First-principles data

IrAg3Br7 (space group #8); r²SCAN+rVV10; electron occupation of the 4d subshell per silver atom 9.8; centroid of the occupied Ag 4d PDOS (E_F = 0) -2.75 eV; electron occupation of the 5d subshell per iridium atom 7.5; centroid of the occupied Ir 5d PDOS (E_F = 0) -2.50 eV; electron occupation of the 4p subshell per bromine atom 5.3; centroid of the occupied Br 4p PDOS (E_F = 0) -2.88 eV
C16H14CdN6S4 (space group #2); r²SCAN+rVV10; rate of change of the band gap with pressure 63.5 meV/GPa; calculated V(dE_g/dV) -0.96 eV; calculated derivative of the smallest direct gap with respect to ln V -0.58 eV; bulk modulus of elasticity 15.1 GPa
Sn5Na (space group #113); r²SCAN; mean imaginary dielectric constant ε₂ due to interband transitions at wavelengths of 800 to 2500 nm 20
ZnPt4Ba2Ge3 (space group #115); r²SCAN; Ba-5d N(E_F) per eV per Ba atom 0.59; Pt-5d N(E_F) per eV per Pt atom 0.36; Zn-3d N(E_F) per eV per Zn atom 0.011; Ge-4s N(E_F) per eV per Ge atom 0.051; Ge-4p N(E_F) per eV per Ge atom 0.69
Rh5TiSc2Si2 (space group #127); r²SCAN; Sc-3d N(E_F) per eV per Sc atom 0.37; Ti-3d N(E_F) per eV per Ti atom 0.51; Rh-4d N(E_F) per eV per Rh atom 0.29; Si-3p N(E_F) per eV per Si atom 0.22
Ga2Co11Ba6O26 (space group #164); r²SCAN+U; in-plane (ab) electron effective mass 6.0 m_0
SnGa (space group #59); r²SCAN; intraband plasma frequency 8.53 eV; rms electron group velocity at E_F 12.6 ×10⁵ m/s; ρ_0 × λ 9.08 ×10⁻¹⁶ Ω m²; smallest intraband plasma frequency 5.40 eV; ω_p,max 10.53 eV; resistivity–mean free path product along the best axis 6.50 ×10⁻¹⁶ Ω m²
CuAgTl2F8 (space group #2); r²SCAN+U; absolute local spin moment on Cu including SOC 0.76 Bohr magnetons
AlLa2 (space group #189); r²SCAN; formation energy per atom -0.28 eV atom⁻¹
PbAgLi2F8 (space group #65); r²SCAN shifted to the HSE06 gap; direct-transition absorption onset at α = 1 × 10⁴ cm⁻¹ 3.08 eV; calculated absorption edge offset above E_g 0.02 eV; direct-transition absorption onset at α = 10 × 10⁴ cm⁻¹ 3.08 eV; 589 nm absorption coefficient due to k-conserving transitions 0.00 per μm; theoretical maximum power conversion efficiency of a 0.5 μm thick solar cell from direct absorption 1.4 %
IrSr3Ba (space group #4); r²SCAN+rVV10; electronic density of states at the Fermi level N(E_F) 0.61 per eV per atom
AuBi3Se2 (space group #164); r²SCAN+rVV10; formation energy per atom -0.20 eV atom⁻¹